1. c-BN, nitrogen self-interstitial (N_i), charge 0, spin 1/2, about D2 symmetry, nucleus: B with 4 N at 1.56 to 1.58 Å, 2.87 Å from the atom with the most spin, mean of 4 alike: PBEsol on HSE06 geometries isotropic hyperfine parameter a for ¹¹B -0.28 MHz, b(¹¹B) (A∥ = a + 2b) 0.69 MHz, e²qQ/h for ¹¹B -0.13 MHz, spin-up minus spin-down electron count in the atom's Voronoi cell 0.000 electrons